We ran HSE06+D3 on Cu3AsO4 in Cm, no. 8 (spin-paired calculation) and found that its volume is 11.6 Å³/atom.